Calculated properties

| compound | space group | functional | remark | result |
|---|---|---|---|---|
| rhombohedral FrLuSe2 | R-3m, #166 | r²SCAN | - | hole effective mass (harmonic mean over directions) 0.438 m0 |
| cubic KNaMnH6 | F-43m, #216 | mTASK | doubtful | hole effective mass (harmonic mean over directions) 2.439 m0 |
| orthorhombic CdMg2HgS3Se | Amm2, #38 | MS2 | - | hole effective mass (harmonic mean over directions) 0.464 m0; mixing energy relative to CdHg3S3Se and CdMg3S3Se in the Amm2 structure 6.988 meV per atom |
| monoclinic RhClI2 | C2/m, #12 | rVV10 | - | hole effective mass (harmonic mean over directions) 1.537 m0; isotropic shear modulus μ (Hill approximation) 9.55 GPa; Young's modulus E in the Hill approximation 25.12 GPa; Hill-averaged Poisson ratio 0.315 |
| orthorhombic CsH2PO4 | Fdd2, #43 | vdW-DF2 | doubtful | hole effective mass (harmonic mean over directions) 5.186 m0 |
| monoclinic Cd2Zn2Hg2S3Se3 | Cm, #8 | GGA-PBEsol | doubtful: the gap is so narrow that the bands may be inverted | hole effective mass (harmonic mean over directions) 0.110 m0 |
| monoclinic Zr2SnS2Se4 | Cm, #8 | r2SCAN+D3(BJ) | - | hole effective mass (harmonic mean over directions) 0.299 m0 |
| orthorhombic In2Al2PSb2As | Cmm2, #35 | r²SCAN | - | hole effective mass (harmonic mean over directions) 0.148 m0; isotropic shear modulus μ (Hill approximation) 31.82 GPa; Young's modulus E in the Hill approximation 80.98 GPa; mixing energy relative to In2Al2PAs3 and In2Al2PSb3 in the Cmm2 structure 18.94 meV per atom; Hill-averaged Poisson ratio 0.273; calculated Vickers hardness (empirical relation) 4.804 GPa |
| Bi4Y3InO12 | P1 | GGA-PBEsol | doubtful | hole effective mass (harmonic mean over directions) 2.442 m0 |
| triclinic Sr3CaAl4O10 | P1, #1 | N12 | doubtful | hole effective mass (harmonic mean over directions) 1.415 m0 |
| rhombohedral KBiSSe | R3m, #160 | GGA-PBEsol | doubtful | hole effective mass (harmonic mean over directions) 1.595 m0 |
| cubic KBaHgBi | F-43m, #216 | GGA-PBEsol | - | hole effective mass (harmonic mean over directions) 0.395 m0 |
| monoclinic Sr2MoW3S12 | C2, #5 | r²SCAN | doubtful | hole effective mass (harmonic mean over directions) 0.658 m0 |
| orthorhombic Ti2N2O | Cmc2_1, #36 | TM | doubtful | hole effective mass (harmonic mean over directions) 2.031 m0 |
| orthorhombic NaHCl2 | Pnnm, #58 | r²SCAN | - | hole effective mass (harmonic mean over directions) 1.407 m0 |
| tetragonal Rb2SnBr5Cl | I4mm, #107 | HSE | doubtful | hole effective mass (harmonic mean over directions) 1.242 m0 |
| monoclinic NaSbSeS | P2/m, #10 | TASK | doubtful | hole effective mass (harmonic mean over directions) 0.955 m0 |
| CuHg2BS4 | I-4 | GGA-PBEsol | doubtful: the gap is so narrow that the bands may be inverted | hole effective mass (harmonic mean over directions) 0.165 m0 |
| monoclinic Ba2Bi2O2Te3 | C2/m, #12 | optPBE-vdW | - | hole effective mass (harmonic mean over directions) 0.345 m0 |
| cubic Na4Cd4AsP3 | P-43m, #215 | mTASK | - | hole effective mass (harmonic mean over directions) 0.220 m0 |
| B-V2O5 | C2/c, #15 | GGA-PBEsol | - | hole effective mass (harmonic mean over directions) 1.786 m0 |
| monoclinic Ca2V2O7 | C2/m, #12 | r2SCAN+D3(BJ) | doubtful | hole effective mass (harmonic mean over directions) 3.565 m0 |
| hexagonal NaICl2 | P6_3/mmc, #194 | GGA-PBEsol | - | hole effective mass (harmonic mean over directions) 1.238 m0; elastic stiffness c11 16.26 GPa; elastic stiffness c12 7.84 GPa; elastic stiffness c13 13.90 GPa; elastic stiffness c33 56.52 GPa |
| tetragonal Ca4GeSe5 | I4, #79 | GGA-PBEsol | - | hole effective mass (harmonic mean over directions) 0.517 m0 |